When N2SiZn (R3m) ((0001) plane strained biaxially by -0.75%) is calculated with HSE06@PBE, the calculated E_g (direct) is 2.229 eV.

We ran r²SCAN on AlAs2B (P-4m2) (at 4 gigapascals) and found that its calculated E_g (direct) is 0.956 eV.

When zinc-blende TeZn ((111) in-plane biaxial strain of +1%, no out-of-plane cell relaxation) is calculated with RPBE, the calculated E_g (direct) is 0.901 eV. When unstrained TeZn (F-43m) is measured, the band gap is 2.26 eV (bulk).

When AlBPSb (P3m1) is calculated with GW (G₀W₀@PBEsol), the calculated E_g (direct) is 1.797 eV.